Computed values

[r2SCAN meta-GGA] La3Pt2Al4 [C2/m]: mean net atomic charge of La from Bader analysis = 1.37 e, mean net atomic charge of Pt from Bader analysis = -3.12 e, mean net atomic charge of Al from Bader analysis = 0.53 e